Relaxed structures from a DFT study of the Ga vacancy at the Sb core of the 30° Shockley partial in GaSb (F-43m)

They can include metastable forms and reference structures, such as a clean host or a free molecule. Learned potentials proposed many of the starting structures, and made any amorphous part.

The defect in the dipole's cell (Ga287Sb288, charge +1), relaxed in r2SCAN:
575
Lattice="23.1983 -21.2788 1.0439 21.9976 21.2788 -0.9209 0 0 17.3492" pbc="T T T"
Sb 13.513 10.181 -0.386
Ga 16.037 11.053 -0.25
Ga 31.075 11.066 -0.318
Sb 18.596 6.639 -0.198
Sb 26.127 6.622 -0.166
Ga 21.107 7.508 -0.165
Ga 28.623 7.502 -0.223
Sb 21.082 10.167 -0.181
Sb 28.591 10.154 -0.231
Ga 23.59 11.043 -0.176
Sb 16.07 13.721 -0.22
Ga 26.097 14.583 -0.166
Sb 23.702 3.084 -0.077
Ga 18.655 3.98 -0.124
Ga 26.198 3.969 -0.104
Sb 23.595 13.701 -0.137
Ga 18.593 14.596 -0.149
Sb 26.126 17.235 -0.08
Sb 18.667 17.257 -0.054
Ga 21.191 18.153 -0.026
Ga 23.818 0.429 0.053
Ga 16.401 0.455 0.069
Sb 13.934 -0.463 0.154
Ga 14.004 -3.125 0.287
Ga 29.063 -3.098 0.268
Sb 31.692 -7.504 0.438
Sb 34.226 -3.876 0.437
Ga 11.592 -6.797 0.491
Ga 34.209 -6.565 0.538
Sb 11.59 -4.179 0.49
Sb 9.071 -7.582 0.63
Ga 6.625 -3.163 0.709
Ga 36.771 -3.037 0.928
Sb 6.883 -0.548 0.97
Sb 44.618 -0.461 1.201
Ga 4.401 0.453 1.164
Ga 42.142 0.45 1.259
Sb 36.944 -0.392 1.422
Sb 4.643 3.104 1.35
Ga 7.235 3.87 1.548
Sb 7.217 6.575 1.532
Ga 37.322 4.057 1.626
Sb 37.362 6.697 1.665
Ga 9.724 7.497 1.71
Sb 10.046 -0.563 1.761
Sb 34.838 3.216 1.828
Ga 32.362 7.566 1.8
Sb 32.341 10.206 1.823
Ga 12.254 11.099 1.757
Sb 12.315 3.078 1.876
Sb 14.799 6.639 1.867
Sb 29.887 6.634 1.936
Sb 17.306 10.179 1.933
Ga 27.337 11.033 1.947
Ga 14.831 3.973 1.953
Ga 29.948 3.979 2.007
Sb 22.367 6.624 2.013
Ga 17.316 7.515 1.955
Ga 24.87 7.501 2.004
Sb 24.838 10.155 1.99
Ga 19.821 11.052 1.984
Sb 19.841 13.715 2.024
Sb 27.329 13.682 1.983
Ga 22.352 14.597 2.041
Sb 32.522 -0.436 2.132
Sb 19.929 3.094 2.068
Sb 27.461 3.087 2.067
Ga 22.434 3.968 2.079
Sb 22.414 17.255 2.135
Ga 24.921 18.16 2.121
Sb 25.123 -0.455 2.212
Ga 12.517 0.441 2.22
Ga 20.072 0.443 2.239
Ga 27.617 0.433 2.17
Sb 17.578 -0.444 2.281
Sb 20.281 -18.163 2.392
Ga 22.791 -17.273 2.365
Sb 22.852 -14.615 2.444
Ga 22.832 -6.643 2.444
Sb 22.765 -3.987 2.37
Ga 17.733 -3.1 2.387
Ga 25.27 -3.109 2.377
Ga 17.857 -13.706 2.502
Ga 25.368 -13.739 2.466
Sb 17.858 -11.055 2.523
Sb 25.381 -11.076 2.486
Ga 20.358 -10.177 2.479
Ga 27.896 -10.196 2.534
Sb 20.329 -7.521 2.456
Sb 27.881 -7.533 2.5
Ga 15.304 -6.649 2.526
Sb 15.248 -3.993 2.464
Sb 30.352 -3.98 2.48
Ga 10.247 -3.13 2.54
Ga 32.861 -3.055 2.534
Ga 30.395 -6.642 2.581
Sb 32.944 -11.098 2.691
Ga 12.846 -10.208 2.655
Sb 12.823 -7.563 2.677
Sb 35.476 -7.497 2.741
Ga 34.812 0.703 2.669
Ga 7.817 -6.702 2.813
Sb 7.8 -4.067 2.889
Ga 38.008 -6.651 2.979
Sb 38.068 -3.986 3.073
Ga 40.617 -3.124 3.163
Sb 3.099 -0.46 3.27
Ga 0.622 0.454 3.292
Sb 40.901 -0.469 3.411
Ga 38.431 0.395 3.52
Sb 8.48 2.781 3.674
Sb 38.549 3.087 3.74
Ga 36.115 7.564 3.849
Sb 11.005 6.599 3.908
Ga 10.886 3.911 3.954
Ga 33.63 4.168 3.987
Sb 33.594 6.777 3.98
Ga 13.511 7.515 4.011
Sb 13.52 10.195 3.954
Ga 31.091 11.061 4.015
Sb 18.587 6.631 4.14
Ga 28.634 7.516 4.111
Sb 28.597 10.167 4.105
Ga 16.038 11.069 4.089
Sb 16.062 13.739 4.121
Sb 16.126 3.098 4.161
Sb 31.211 3.091 4.159
Ga 18.645 3.97 4.216
Ga 26.201 3.968 4.231
Sb 26.138 6.624 4.169
Ga 21.099 7.506 4.173
Sb 21.081 10.166 4.155
Ga 23.588 11.049 4.161
Sb 23.602 13.709 4.197
Ga 18.584 14.603 4.194
Ga 26.105 14.603 4.164
Ga 31.276 0.408 4.31
Sb 23.707 3.087 4.256
Sb 18.646 17.264 4.296
Sb 26.174 17.26 4.251
Ga 21.167 18.157 4.314
Sb 28.805 -0.456 4.392
Sb 21.377 -0.449 4.391
Ga 16.218 0.448 4.397
Ga 23.867 0.434 4.372
Sb 24.029 -18.162 4.527
Ga 21.5 -3.104 4.527
Sb 13.691 -0.462 4.48
Ga 19.032 -17.271 4.575
Ga 26.567 -17.291 4.563
Sb 26.621 -14.624 4.634
Ga 21.598 -13.727 4.618
Sb 21.609 -11.067 4.646
Ga 24.117 -10.188 4.648
Sb 24.093 -7.529 4.623
Ga 19.073 -6.642 4.624
Sb 19.006 -3.987 4.552
Sb 26.543 -3.997 4.569
Ga 13.963 -3.107 4.616
Ga 29.049 -3.102 4.612
Sb 19.096 -14.612 4.653
Ga 29.148 -13.742 4.702
Sb 29.166 -11.071 4.715
Ga 16.607 -10.177 4.7
Sb 16.577 -7.526 4.68
Ga 26.604 -6.655 4.652
Sb 14.119 -11.078 4.79
Ga 31.687 -10.18 4.834
Sb 31.699 -7.501 4.774
Ga 11.523 -6.606 4.813
Sb 11.462 -3.927 4.784
Sb 34.247 -3.877 4.771
Ga 34.218 -6.565 4.872
Sb 9.063 -7.568 4.962
Sb 7 -0.325 4.965
Ga 6.64 -2.985 5.084
Ga 36.815 -3.077 5.245
Ga 34.897 0.699 5.184
Ga 4.508 0.42 5.408
Sb 44.535 -0.454 5.56
Ga 42.054 0.45 5.644
Sb 37.186 -0.459 5.704
Sb 4.646 3.103 5.669
Ga 7.215 3.986 5.666
Sb 7.204 6.649 5.834
Ga 37.349 4.061 5.918
Sb 37.372 6.699 5.995
Ga 9.727 7.512 6.032
Sb 34.879 3.199 6.08
Ga 12.256 11.106 6.095
Sb 12.304 3.048 6.176
Sb 14.794 6.626 6.208
Ga 32.357 7.574 6.182
Sb 32.34 10.213 6.177
Ga 14.823 3.955 6.3
Ga 29.94 3.982 6.307
Sb 22.371 6.626 6.347
Sb 29.882 6.638 6.275
Ga 17.311 7.508 6.294
Ga 24.874 7.503 6.335
Sb 17.304 10.174 6.266
Sb 24.839 10.158 6.324
Ga 19.82 11.048 6.321
Ga 27.338 11.038 6.284
Sb 27.324 13.689 6.319
Sb 32.743 -0.379 6.413
Sb 19.936 3.094 6.399
Sb 27.456 3.087 6.407
Ga 22.439 3.969 6.413
Sb 19.842 13.709 6.356
Ga 22.352 14.597 6.372
Ga 24.918 18.161 6.425
Sb 17.599 -0.448 6.53
Ga 20.09 0.441 6.526
Sb 22.413 17.255 6.462
Sb 25.09 -0.459 6.575
Ga 27.571 0.432 6.551
Sb 20.262 -18.162 6.734
Ga 22.774 -17.267 6.7
Sb 22.762 -3.989 6.71
Ga 17.732 -3.102 6.703
Ga 25.265 -3.112 6.717
Ga 12.525 0.435 6.731
Sb 22.844 -14.609 6.782
Ga 17.864 -13.704 6.832
Ga 25.36 -13.726 6.794
Sb 25.38 -11.064 6.821
Ga 20.36 -10.176 6.818
Sb 20.328 -7.521 6.797
Sb 27.891 -7.52 6.836
Ga 15.309 -6.655 6.845
Ga 22.83 -6.645 6.785
Sb 15.248 -4 6.769
Sb 30.376 -3.956 6.812
Sb 17.861 -11.053 6.861
Ga 12.845 -10.207 6.95
Ga 27.898 -10.185 6.871
Sb 12.822 -7.561 6.926
Ga 30.408 -6.624 6.915
Ga 32.891 -3.016 6.857
Sb 32.946 -11.087 7.032
Sb 35.473 -7.492 7.085
Ga 7.808 -6.687 7.142
Ga 10.29 -3.226 7.093
Sb 7.795 -4.041 7.206
Ga 38.001 -6.645 7.332
Sb 38.048 -3.978 7.441
Ga 7.844 0.466 7.385
Ga 40.591 -3.11 7.516
Sb 3.107 -0.45 7.505
Ga 0.642 0.461 7.582
Sb 10.237 -0.637 7.711
Sb 40.778 -0.446 7.806
Sb 8.381 3.07 7.909
Ga 38.288 0.484 7.956
Sb 38.517 3.146 8.091
Sb 10.98 6.576 8.24
Ga 36.114 7.566 8.179
Ga 10.956 3.881 8.273
Ga 33.646 4.006 8.301
Sb 33.631 6.664 8.304
Ga 13.498 7.501 8.346
Sb 13.513 10.183 8.289
Ga 31.072 11.075 8.347
Sb 28.591 10.156 8.44
Ga 16.036 11.055 8.424
Sb 16.161 3.092 8.494
Sb 31.179 3.118 8.486
Ga 18.662 3.983 8.549
Sb 18.6 6.64 8.476
Sb 26.127 6.623 8.507
Ga 21.109 7.511 8.509
Ga 28.624 7.503 8.45
Sb 21.083 10.17 8.493
Ga 23.59 11.048 8.498
Sb 16.068 13.723 8.455
Sb 23.592 13.706 8.535
Ga 18.59 14.597 8.525
Ga 26.092 14.594 8.501
Ga 31.403 0.474 8.559
Sb 23.703 3.084 8.595
Ga 26.198 3.969 8.569
Sb 26.122 17.249 8.581
Sb 18.66 17.259 8.621
Ga 21.181 18.157 8.644
Sb 21.323 -0.45 8.734
Sb 28.907 -0.447 8.692
Ga 23.817 0.428 8.721
Ga 16.437 0.451 8.718
Sb 13.992 -0.475 8.785
Sb 24.029 -18.156 8.853
Ga 19.026 -17.266 8.92
Ga 26.558 -17.265 8.856
Sb 18.991 -3.985 8.885
Sb 26.552 -3.988 8.904
Ga 21.487 -3.104 8.862
Ga 29.063 -3.098 8.943
Sb 19.09 -14.607 8.994
Sb 26.614 -14.607 8.964
Ga 21.594 -13.724 8.957
Ga 29.141 -13.735 9.033
Sb 21.61 -11.065 8.984
Ga 16.597 -10.183 9.035
Ga 24.119 -10.185 8.986
Sb 16.563 -7.529 9.015
Sb 24.099 -7.525 8.96
Ga 19.059 -6.642 8.96
Ga 26.61 -6.647 8.989
Ga 14.021 -3.137 8.955
Sb 14.099 -11.062 9.118
Sb 29.164 -11.066 9.054
Sb 31.694 -7.496 9.116
Ga 11.601 -6.816 9.15
Sb 11.61 -4.202 9.134
Sb 34.229 -3.872 9.113
Ga 31.685 -10.176 9.173
Ga 34.211 -6.56 9.215
Sb 9.069 -7.568 9.285
Ga 6.609 -3.116 9.415
Ga 36.776 -3.034 9.606
Sb 6.649 -0.44 9.574
Ga 4.215 0.477 9.747
Sb 44.596 -0.455 9.869
Ga 42.125 0.45 9.937
Sb 4.574 3.12 10
Sb 36.954 -0.39 10.103
Ga 7.135 3.981 10.068
Sb 7.184 6.646 10.177
Ga 37.325 4.059 10.301
Sb 37.362 6.7 10.338
Ga 9.72 7.498 10.373
Ga 12.254 11.099 10.431
Sb 12.352 3.05 10.504
Sb 34.841 3.217 10.504
Sb 14.805 6.637 10.538
Ga 32.363 7.562 10.468
Sb 32.342 10.201 10.485
Sb 10.351 -0.669 10.642
Ga 14.857 3.974 10.624
Sb 29.887 6.633 10.609
Ga 17.321 7.517 10.629
Sb 17.307 10.179 10.606
Ga 27.34 11.036 10.619
Sb 27.331 13.687 10.648
Sb 19.936 3.094 10.74
Sb 27.46 3.086 10.741
Ga 29.947 3.977 10.681
Sb 22.37 6.626 10.687
Ga 24.872 7.503 10.678
Sb 24.84 10.158 10.662
Ga 19.822 11.053 10.659
Sb 19.839 13.715 10.698
Ga 22.35 14.596 10.714
Sb 32.526 -0.435 10.808
Ga 27.612 0.431 10.844
Ga 22.438 3.97 10.752
Sb 22.404 17.255 10.807
Ga 24.911 18.151 10.779
Sb 25.117 -0.457 10.886
Sb 17.603 -0.448 10.943
Ga 12.72 0.439 10.903
Ga 20.088 0.441 10.908
Ga 22.779 -17.266 11.031
Sb 22.761 -3.987 11.043
Sb 20.273 -18.162 11.067
Sb 22.845 -14.609 11.119
Ga 25.358 -13.727 11.134
Sb 20.326 -7.521 11.13
Ga 22.831 -6.644 11.12
Sb 15.267 -4.007 11.129
Ga 17.748 -3.103 11.057
Ga 25.267 -3.111 11.052
Ga 17.858 -13.706 11.177
Sb 17.857 -11.054 11.197
Sb 25.376 -11.067 11.161
Ga 20.358 -10.177 11.155
Ga 27.892 -10.19 11.211
Sb 27.88 -7.528 11.177
Ga 15.314 -6.662 11.195
Sb 30.352 -3.977 11.156
Ga 10.328 -3.259 11.246
Ga 32.862 -3.054 11.211
Ga 12.853 -10.227 11.32
Sb 12.837 -7.587 11.334
Ga 30.394 -6.638 11.258
Ga 34.818 0.703 11.346
Sb 32.943 -11.097 11.368
Sb 35.477 -7.497 11.418
Ga 7.826 -6.713 11.479
Sb 7.835 -4.071 11.528
Ga 8.104 0.458 11.636
Ga 38.009 -6.651 11.657
Sb 38.07 -3.986 11.752
Ga 40.619 -3.123 11.843
Sb 3.042 -0.462 11.915
Ga 0.579 0.458 11.974
Sb 40.911 -0.469 12.101
Ga 38.439 0.396 12.207
Sb 8.436 3.063 12.23
Sb 38.55 3.09 12.418
Ga 36.115 7.564 12.525
Ga 11.001 3.88 12.606
Sb 10.993 6.575 12.575
Sb 13.515 10.183 12.627
Ga 33.63 4.169 12.661
Sb 33.593 6.779 12.653
Ga 13.51 7.5 12.682
Ga 31.096 11.043 12.682
Sb 16.143 3.093 12.835
Sb 31.21 3.091 12.834
Sb 18.593 6.633 12.814
Sb 26.138 6.622 12.843
Ga 21.103 7.508 12.847
Ga 28.633 7.513 12.784
Sb 21.083 10.167 12.829
Sb 28.597 10.164 12.777
Ga 23.59 11.047 12.835
Ga 16.036 11.062 12.763
Sb 16.062 13.733 12.797
Ga 26.109 14.588 12.837
Sb 23.707 3.085 12.932
Ga 18.655 3.974 12.889
Ga 26.201 3.966 12.906
Sb 23.603 13.707 12.87
Ga 18.586 14.6 12.871
Sb 26.16 17.246 12.913
Ga 31.275 0.408 12.985
Sb 18.651 17.262 12.975
Ga 21.174 18.156 12.993
Sb 28.803 -0.456 13.066
Sb 21.372 -0.449 13.073
Ga 16.293 0.445 13.082
Ga 23.864 0.432 13.051
Sb 24.01 -18.159 13.199
Ga 26.536 -17.265 13.22
Sb 19.007 -3.987 13.231
Sb 26.54 -3.999 13.246
Ga 21.501 -3.104 13.204
Sb 13.803 -0.479 13.168
Ga 19.034 -17.271 13.255
Sb 19.095 -14.612 13.331
Sb 26.606 -14.608 13.309
Ga 21.599 -13.728 13.298
Sb 21.607 -11.068 13.324
Ga 24.116 -10.19 13.329
Sb 24.091 -7.53 13.301
Ga 26.603 -6.657 13.333
Ga 19.072 -6.643 13.301
Ga 14.01 -3.13 13.293
Ga 29.047 -3.101 13.287
Ga 29.133 -13.735 13.383
Sb 29.163 -11.067 13.395
Ga 16.606 -10.178 13.376
Sb 16.577 -7.527 13.359
Sb 34.247 -3.878 13.447
Sb 14.118 -11.079 13.468
Ga 31.686 -10.181 13.51
Sb 31.698 -7.501 13.45
Ga 11.555 -6.674 13.488
Ga 34.218 -6.565 13.548
Sb 11.532 -4.013 13.47
Sb 9.077 -7.591 13.623
Ga 6.67 -3.147 13.747
Sb 6.893 -0.483 13.834
Ga 36.816 -3.078 13.922
Ga 34.897 0.701 13.861
Ga 4.416 0.451 14.025
Sb 44.561 -0.459 14.268
Ga 42.071 0.448 14.341
Sb 4.612 3.106 14.327
Sb 37.184 -0.46 14.383
Ga 7.165 3.959 14.417
Sb 7.2 6.629 14.507
Ga 37.348 4.063 14.596
Sb 37.37 6.701 14.674
Ga 9.728 7.494 14.711
Sb 34.878 3.201 14.756
Ga 12.253 11.098 14.769
Sb 12.317 3.034 14.869
Sb 14.794 6.625 14.882
Sb 29.881 6.638 14.95
Ga 32.356 7.573 14.857
Sb 17.306 10.174 14.941
Sb 32.339 10.21 14.854
Ga 14.836 3.956 14.968
Ga 29.939 3.983 14.981
Sb 22.37 6.624 15.022
Ga 17.313 7.508 14.967
Ga 24.873 7.499 15.01
Sb 24.838 10.153 14.999
Ga 19.824 11.048 14.995
Ga 27.337 11.028 14.959
Sb 19.849 13.711 15.032
Sb 27.325 13.676 14.995
Ga 22.363 14.598 15.049
Sb 32.742 -0.38 15.088
Sb 19.935 3.093 15.078
Sb 27.455 3.087 15.082
Ga 22.439 3.967 15.09
Sb 22.43 17.259 15.138
Ga 24.946 18.157 15.107
Sb 17.605 -0.449 15.241
Ga 20.095 0.441 15.219
Ga 27.569 0.432 15.227
Sb 25.088 -0.459 15.253
Sb 20.266 -18.163 15.415
Ga 22.779 -17.273 15.386
Sb 22.76 -3.988 15.389
Ga 17.742 -3.103 15.389
Ga 25.263 -3.111 15.394
Ga 12.586 0.419 15.368
Sb 22.846 -14.614 15.465
Ga 17.863 -13.703 15.51
Ga 25.362 -13.733 15.486
Sb 17.858 -11.052 15.539
Sb 25.381 -11.07 15.503
Ga 20.358 -10.176 15.496
Sb 20.326 -7.52 15.476
Sb 27.891 -7.528 15.516
Ga 15.312 -6.657 15.53
Ga 22.829 -6.645 15.462
Sb 15.259 -4.002 15.466
Sb 30.374 -3.958 15.486
Ga 32.889 -3.016 15.53
Ga 12.847 -10.215 15.637
Ga 27.902 -10.196 15.56
Sb 12.829 -7.573 15.626
Ga 30.407 -6.626 15.59
Sb 32.944 -11.101 15.703
Ga 10.319 -3.299 15.73
Sb 35.471 -7.499 15.759
Ga 7.826 -6.751 15.815
Sb 7.83 -4.122 15.885
Ga 38 -6.65 16.007
Sb 38.049 -3.983 16.116
Ga 7.946 0.446 16.11
Ga 40.592 -3.114 16.193
Sb 10.307 -0.702 16.22
Sb 3.229 -0.467 16.232
Ga 0.718 0.443 16.294
Sb 40.779 -0.45 16.488
Ga 38.288 0.484 16.633
Sb 8.396 3.052 16.616
Sb 38.519 3.145 16.768
Sb 10.98 6.572 16.919
Ga 36.112 7.568 16.86
Ga 10.973 3.877 16.971
Ga 33.644 4.009 16.976
Sb 33.628 6.667 16.982
Ga 13.498 7.499 17.021
Ga 31.402 0.475 17.232
Sb 16.147 3.096 17.177
Sb 31.177 3.119 17.161
Sb 21.324 -0.45 17.422
Sb 28.908 -0.447 17.366
Sb 24.046 -18.169 17.537
Ga 21.488 -3.104 17.543
Ga 19.028 -17.267 17.598
Ga 26.577 -17.293 17.569
Sb 26.629 -14.629 17.649
Ga 21.595 -13.726 17.637
Sb 24.1 -7.527 17.636
Ga 19.058 -6.641 17.64
Sb 18.992 -3.983 17.571
Sb 26.552 -3.988 17.579
Sb 19.09 -14.608 17.67
Ga 29.165 -13.78 17.742
Sb 21.611 -11.067 17.66
Sb 29.172 -11.098 17.738
Ga 16.595 -10.18 17.715
Ga 24.12 -10.187 17.665
Sb 16.562 -7.526 17.701
Ga 26.611 -6.647 17.664
Sb 14.097 -11.06 17.807
Ga 31.685 -10.185 17.846
